First-principles data

Within r2SCAN+rVV10, one Ne atom on free-standing graphene with a six-atom hole (one ring) (physisorbed) is found to have a size of the largest atomic moment that opposes the main one (in its PAW sphere) of 0.58 μB and a size of the largest atomic moment (in its PAW sphere) of 0.58 μB. one He atom on free-standing monolayer 1H-MoS2 with one S vacancy in the upper face (at the transition state for passing through) was studied in HSE06-D3(BJ) on r2SCAN+rVV10 geometries, where its size of the largest atomic moment that opposes the main one (in its PAW sphere) equals 0.57 μB, its size of the largest atomic moment (in its PAW sphere) equals 0.68 μB and its calculated Γ–Γ electronic gap with 80 membrane atoms per supercell equals 1.07 eV. Within HSE06-D3(BJ) on r2SCAN+rVV10 geometries, one NH3 molecule on free-standing graphene with a six-atom hole (one ring) (dissociated and chemisorbed) (remark: one such state, which may not be the lowest) is found to have a size of the largest atomic moment that opposes the main one (in its PAW sphere) of 0.55 μB and a size of the largest atomic moment (in its PAW sphere) of 0.55 μB.